{"formula": "Rb4CrNp3S8", "sg": "R-3m", "xc": "r2SCAN+rVV10", "site-resolved magnetic moment (Cr) [Bohr magnetons]": 3.27, "site-resolved magnetic moment (Np) [Bohr magnetons]": 3.55}
{"formula": "V4Cr2Ga3C3", "sg": "C2/c", "xc": "r²SCAN", "E_form [eV/atom]": -0.42}
{"formula": "PdSn2Y", "sg": "P4/nmm", "xc": "r²SCAN", "reflectivity for light of wavelength 450 nm [%]": 46, "reflectivity for light of wavelength 550 nm [%]": 69, "reflectivity for light of wavelength 633 nm [%]": 75, "reflectivity for light of wavelength 650 nm [%]": 76}
{"formula": "LaSrZn2", "sg": "P4/mmm", "xc": "r²SCAN", "nearest-neighbour La–Zn distance [Å]": 3.21, "nearest-neighbour Sr–Zn distance [Å]": 3.42}
{"formula": "CuGd2Ir2", "sg": "Immm", "xc": "r²SCAN", "average interband dielectric loss factor ε″ over the 800–2500 nm band": 32}
{"formula": "O16P4Sb3V", "sg": "Pm", "xc": "r2SCAN+U", "depth of the opposite-spin VBM below the overall VBM [eV]": 0.01, "fully spin-polarised energy range at the bottom of the conduction band [eV]": 1.23}
{"formula": "Ge4La2PdRh3", "sg": "P-4m2", "xc": "r²SCAN", "remark": "elastically unstable", "C11 [GPa]": 189, "C12 [GPa]": 81.6, "C13 [GPa]": 120, "C33 [GPa]": 180, "C44 [GPa]": 53.2, "C66 [GPa]": -1.7}
{"formula": "Ag2F5", "sg": "C2/m", "xc": "HSE06", "largest absolute integrated magnetization in any Ag atomic sphere [Bohr magnetons]": 0.56}
{"formula": "BaInBi3", "sg": "Pmn21", "xc": "r2SCAN+rVV10", "mean atoms-in-molecules (AIM) basin volume for Ba [Å^3]": 30.2, "mean atoms-in-molecules (AIM) basin volume for In [Å^3]": 29.1, "mean atoms-in-molecules (AIM) basin volume for Bi [Å^3]": 39.5}
{"formula": "Y5RhIn4", "sg": "P4/mmm", "xc": "r²SCAN", "magnetic moment per atom [μB per atom]": 0.02}
{"formula": "Li4NbO4", "sg": "I4/m", "xc": "r²SCAN", "partial DOS of Nb 4d states at EF per eV and Nb atom": 0.16, "partial DOS of O 2p states at EF per eV and O atom": 0.010}
{"formula": "CuLa2Mg4Ru", "sg": "Amm2", "xc": "r²SCAN", "mean atoms-in-molecules (AIM) basin volume for La [Å^3]": 27.2, "mean atoms-in-molecules (AIM) basin volume for Mg [Å^3]": 12.8, "mean atoms-in-molecules (AIM) basin volume for Ru [Å^3]": 44.8, "mean atoms-in-molecules (AIM) basin volume for Cu [Å^3]": 36.6}
{"formula": "SmAsO4", "sg": "I41/amd", "xc": "r2SCAN shifted to the HSE06 gap", "n⊥c (λ = 589 nm)": 1.78, "real part of the refractive index for E ∥ c at 589 nm": 1.87}
{"formula": "Ca2Zn7", "sg": "R-3m", "xc": "r²SCAN", "partial DOS of Ca 3d states at EF per eV and Ca atom": 0.50, "partial DOS of Zn 3d states at EF per eV and Zn atom": 0.006}
{"formula": "C12H10MnN4O10", "sg": "C2/c", "xc": "r2SCAN+rVV10", "linear pressure coefficient of Eg [meV/GPa]": -45.6, "calculated derivative of the band gap with respect to ln V [eV]": 1.19, "calculated volume deformation potential of the minimum direct band gap [eV]": 1.21, "fractional change in magnetic moment per fractional change in volume": -0.01, "bulk modulus under hydrostatic loading [GPa]": 26.1}
{"formula": "C12H14N2O6P2Zn", "sg": "P-1", "xc": "r2SCAN+rVV10", "calculated band gap Eg [eV]": 3.13}
{"formula": "Ca3Ge3Ni", "sg": "C2/m", "xc": "r²SCAN", "calculated band gap Eg [eV]": 0.00}
{"formula": "La2NiZn5", "sg": "Cmcm", "xc": "r²SCAN", "atomic volume [Å^3/atom]": 19.8}
{"formula": "Ni4Sn6Sr", "sg": "I-42m", "xc": "r²SCAN", "plasma frequency [eV]": 3.75, "square root of the mean-square Fermi velocity [×10⁵ m/s]": 4.51, "product of resistivity and mean free path [×10⁻¹⁶ Ω m²]": 17.0, "smallest intraband plasma frequency [eV]": 3.46, "maximum Drude plasma frequency [eV]": 3.88, "resistivity–mean free path product along the best axis [×10⁻¹⁶ Ω m²]": 16.0}
{"formula": "Li2MnSbSe4", "sg": "P2/m", "xc": "r²SCAN", "DOS at EF with SOC [per eV per atom]": 0.42}
{"formula": "O3PtSe", "sg": "C2/m", "xc": "r2SCAN+rVV10", "calculated band gap Eg [eV]": 0.94}
{"formula": "FeGeNiRu", "sg": "F-43m", "xc": "r²SCAN", "ε2^inter(0.5 eV)": 33, "ε2^inter(0.75 eV)": 16, "ε2^inter(1 eV)": 15, "ε2^inter(1.25 eV)": 13, "ε2^inter(1.5 eV)": 14, "ε2^inter(2 eV)": 22}
{"formula": "CaCo3O12V4", "sg": "P1", "xc": "r2SCAN+U shifted to the HSE06 gap", "calculated onset energy in excess of the band gap Eg [eV]": 0.17, "direct absorption edge (α = 10 μm⁻¹) [eV]": 2.59, "α_dir(589 nm) [per μm]": 0.00, "ideal solar conversion efficiency of a 0.5 micron thick PV cell without phonon-assisted absorption [%]": 13.7}
{"formula": "Ba3Br8Eu", "sg": "I4/mmm", "xc": "r2SCAN+rVV10", "nearest-neighbour Eu–Br distance [Å]": 3.20, "nearest-neighbour Ba–Br distance [Å]": 3.30}